DFT results

## GeSi2 [I-4m2]
DFT-PBEsol results
remark: doubtful
lattice thermal conductivity κL along c at 300 K: 45.72 W/(m K)

## As2B2GaSb [I-4m2]
DFT-PBEsol results
remark: doubtful
lattice thermal conductivity κL along c at 300 K: 37.57 W/(m K)

## CdZnS2 [P-4m2]
DFT-PBEsol results
remark: doubtful
lattice thermal conductivity κL along c at 300 K: 13.29 W/(m K)

## CGe [R-3m], uniaxial strain ∥ [1-100]: +3%
DFT-PBEsol results
remark: doubtful
lattice thermal conductivity κL along c at 300 K: 106.4 W/(m K)

## ordered Ge0.25Si0.75 [P3m1]
DFT-PBEsol results
remark: doubtful
lattice thermal conductivity κL along c at 300 K: 40.60 W/(m K)
measured: Ge0.25Si0.75 (alloy, amorphous): thermal conductivity 0.76 W/(m K) (film, differential 3-omega)

## InGaB2N4 [I-4]
DFT-PBEsol results
remark: doubtful
lattice thermal conductivity κL along c at 300 K: 31.24 W/(m K)

## ordered Mg0.5Zn0.5O [R-3m], biaxially strained by +1.5% in the (11-20) plane
DFT-PBEsol results
remark: doubtful
lattice thermal conductivity κL along c at 300 K: 7.132 W/(m K)

## O3PbTi [P4mm]
DFT-PBEsol results
remark: doubtful
lattice thermal conductivity κL along c at 300 K: 3.183 W/(m K)
measured: thermal conductivity 2 W/(m K) (single crystal)